First-principles data

Task: estimate the BEEF-vdW result for SnCr2CoO6 (space group R3) (remark: doubtful).
Answer: hole conductivity effective mass (directional harmonic mean) 8.687 m₀

Task: estimate the MACE-MPA-0 (machine-learned potential) result for TiCu2Zn (space group P4/mmm).
Answer: volume 13.8 Å³/atom

Task: estimate the r2SCAN+D3(BJ) result for Hg5Cd3O8 (space group P1) (at 6 GPa).
Answer: a 5.970 Å, b-axis lattice constant 5.999 Å, cell length c 6.658 Å, ρ 11.05 g/cm^3, average nearest-neighbor distance 2.124 Å and minimum distance from Cd to its nearest neighbors 2.261 Å

Task: estimate the HSE06+D3 result for C5H5FBrN (space group P21/m) (at 1.5 GPa).
Answer: volume 11.2 Å³/atom